Calculated properties

wurtzite cadmium monoxide (P6_3mc), +2% uniaxial strain along [1-100], other dimensions held by PBEsol → strain-induced change in total energy 2.528 meV atom⁻¹, longitudinal stress in uniaxial tension (+) or compression (−) 2.736 GPa
rhombohedral moly disulfide, -2% uniaxial strain along [1-100] by LDA+SOC → strain-induced change in total energy 4.926 meV atom⁻¹, longitudinal stress in uniaxial tension (+) or compression (−) -4.707 GPa
ordered Al0.4In0.2Ga0.4As (Cm), +1.2% biaxial strain in the (010) plane by PBEsol → strain-induced change in total energy 2.960 meV atom⁻¹, average of the two in-plane principal stresses (tension taken as positive) 1.646 GPa
Cd3Se2Te (P3m1), -1.5% biaxial strain in the (0001) plane by PBEsol → strain-induced change in total energy 3.346 meV atom⁻¹, average of the two in-plane principal stresses (tension taken as positive) -1.186 GPa
Cr1 Cu2 S4 (P-42m), +2% biaxial strain in the (001) plane by r²SCAN+rVV10 → strain-induced change in total energy 6.244 meV atom⁻¹, average of the two in-plane principal stresses (tension taken as positive) 2.438 GPa
Hf1 Mg1 N4 Sc2 (P2/m), +2% uniaxial strain along [100] by r2SCAN → strain-induced change in total energy 5.436 meV atom⁻¹, longitudinal stress in uniaxial tension (+) or compression (−) 7.633 GPa
K1 Mg4 Sb3 (R-3m), +3% biaxial strain in the (0001) plane, other dimensions held by r2SCAN → strain-induced change in total energy 15.24 meV atom⁻¹, average of the two in-plane principal stresses (tension taken as positive) 2.490 GPa
4H-zinc monosulfide, +1% uniaxial strain along [0001], other dimensions held by vdW-DF → strain-induced change in total energy 0.912 meV atom⁻¹, longitudinal stress in uniaxial tension (+) or compression (−) 1.289 GPa
Be1 Te4 Zn3 (P-43m), +1.5% biaxial strain in the (001) plane by r2SCAN → strain-induced change in total energy 2.826 meV atom⁻¹, average of the two in-plane principal stresses (tension taken as positive) 1.096 GPa
MgHg4STe4 (Imm2), -2% uniaxial strain along [001] by PBEsol → strain-induced change in total energy 0.781 meV atom⁻¹, longitudinal stress in uniaxial tension (+) or compression (−) -0.382 GPa
r-boron nitride (R3m), +2% uniaxial strain along [11-20] by r²SCAN+rVV10 → strain-induced change in total energy 9.207 meV atom⁻¹, longitudinal stress in uniaxial tension (+) or compression (−) 16.95 GPa
Mg1 Zr3 (I4/mmm), +1.5% biaxial strain in the (001) plane, other dimensions held by PBEsol → strain-induced change in total energy 5.919 meV atom⁻¹, average of the two in-plane principal stresses (tension taken as positive) 2.817 GPa
Mo (Im-3m), +1.6% biaxial strain in the (110) plane, other dimensions held by MEAM (force field) → strain-induced change in total energy 14.60 meV atom⁻¹, average of the two in-plane principal stresses (tension taken as positive) 9.020 GPa
Hf1 O4 Zn2 (C2/m), +1% biaxial strain in the (010) plane by MACE-MPA-0+D3(BJ) (machine-learned potential) → strain-induced change in total energy 1.761 meV atom⁻¹, average of the two in-plane principal stresses (tension taken as positive) 2.216 GPa
ordered Mg0.5Cd0.5S0.5Se0.5 (P3m1), +3% biaxial strain in the (0001) plane by PBEsol → strain-induced change in total energy 11.37 meV atom⁻¹, average of the two in-plane principal stresses (tension taken as positive) 2.323 GPa
K3 S1 Sc3 Se2 Te3 (Cm), +0.8% uniaxial strain along [100] by r2SCAN → strain-induced change in total energy 0.359 meV atom⁻¹, longitudinal stress in uniaxial tension (+) or compression (−) 0.502 GPa
MgHgZn2Se4 (P-4m2), -3% biaxial strain in the (001) plane by PBEsol → strain-induced change in total energy 8.510 meV atom⁻¹, average of the two in-plane principal stresses (tension taken as positive) -1.884 GPa
ilmenite-type magnesium metagermanate (R-3), -1% uniaxial strain along [0001] by CHGNet 0.3.0+D3(BJ) (machine-learned potential) → strain-induced change in total energy 0.530 meV atom⁻¹, longitudinal stress in uniaxial tension (+) or compression (−) -1.661 GPa
Sb1 Sc1 Sn1 Te4 (R3m), -1% uniaxial strain along [0001] by optB88-vdW → strain-induced change in total energy 0.493 meV atom⁻¹, longitudinal stress in uniaxial tension (+) or compression (−) -0.403 GPa
Br3 Ca3 P1 (Pm-3m), -0.5% uniaxial strain along [001] by WC → strain-induced change in total energy 0.203 meV atom⁻¹, longitudinal stress in uniaxial tension (+) or compression (−) -0.472 GPa
ordered In0.5Al0.5P (P-4m2), +3% biaxial strain in the (100) plane, other dimensions held by GFN1-xTB (tight binding) → strain-induced change in total energy 20.07 meV atom⁻¹, average of the two in-plane principal stresses (tension taken as positive) 4.210 GPa
CsRb2MgBr5 (Immm), +1.5% biaxial strain in the (100) plane, other dimensions held by mBEEF → strain-induced change in total energy 1.701 meV atom⁻¹, average of the two in-plane principal stresses (tension taken as positive) 0.586 GPa
wurtzite indium monoantimonide (P6_3mc), -4.5% biaxial strain in the (0001) plane, other dimensions held by PET-OMAD-S (machine-learned potential) → strain-induced change in total energy 47.54 meV atom⁻¹, average of the two in-plane principal stresses (tension taken as positive) -5.428 GPa
Heusler ScCo2Sn, +3% biaxial strain in the (001) plane by PET-OMat-S (machine-learned potential) → strain-induced change in total energy 18.73 meV atom⁻¹, average of the two in-plane principal stresses (tension taken as positive) 6.483 GPa
ordered CdS0.75Te0.25 (Cm), -1.5% uniaxial strain along [100] by Stillinger-Weber (force field) → strain-induced change in total energy 1.644 meV atom⁻¹, longitudinal stress in uniaxial tension (+) or compression (−) -1.282 GPa
beryllium dihydride (BeH2) (I-42d), -3.6% uniaxial strain along [100] by r2SCAN → strain-induced change in total energy 2.236 meV atom⁻¹, longitudinal stress in uniaxial tension (+) or compression (−) -2.184 GPa
Pb2HgSn3Se6 (C2/m), -1% uniaxial strain along [010] by r2SCAN → strain-induced change in total energy 0.494 meV atom⁻¹, longitudinal stress in uniaxial tension (+) or compression (−) -0.497 GPa
Ga2 In2 N1 Sb3 (P3m1), +3.6% shear strain between [11-20] and [0001] by PET-MAD-S 1.6 (machine-learned potential) → strain-induced change in total energy 2.402 meV atom⁻¹, shear stress 0.806 GPa
R-Nb2O5 (C2/m), +1% uniaxial strain along [010] by TM → strain-induced change in total energy 0.842 meV atom⁻¹, longitudinal stress in uniaxial tension (+) or compression (−) 2.111 GPa
rock-salt MgSe (Fm-3m), +3.6% shear strain between [110] and [001] by PET-OMAD-S (machine-learned potential) → strain-induced change in total energy 3.269 meV atom⁻¹, shear stress 1.437 GPa
ordered MgHf0.5Ti0.5O3 (R3), -0.75% uniaxial strain along [0001] by r²SCAN-L → strain-induced change in total energy 0.544 meV atom⁻¹, longitudinal stress in uniaxial tension (+) or compression (−) -1.817 GPa
CsK2ScP2O8 (P-3m1), +1.2% uniaxial strain along [11-20] by PBEsol → strain-induced change in total energy 0.836 meV atom⁻¹, longitudinal stress in uniaxial tension (+) or compression (−) 1.535 GPa